First-principles data

DFT (r2SCAN) run on AuKRbAs in Amm2, #38 finished: effective mass of electrons = 0.34 m₀
MVS run on Mg2HgS2Se in R3m, #160 finished: effective mass of electrons = 0.22 m₀
DFT (LDA) run on RbAlPH in P63mc finished: effective mass of electrons = 0.43 m₀
TM run on Ba2SiGeSe6 in C2 finished: effective mass of electrons = 0.46 m₀
HISS run on lead zirconate titanate 50/50 in Cm, #8 finished: effective mass of electrons = 0.52 m₀
DFT (r2SCAN) run on AlAgSeS in I2_12_12_1, #24 finished: effective mass of electrons = 0.21 m₀
DFT-PBEsol run on Ga2CaSe2Te2 in Cccm, #66 finished: effective mass of electrons = 0.31 m₀
r2SCAN+D3(BJ) run on HfAg2Br6 in P-31m, #162 (remark: doubtful) finished: effective mass of electrons = 0.92 m₀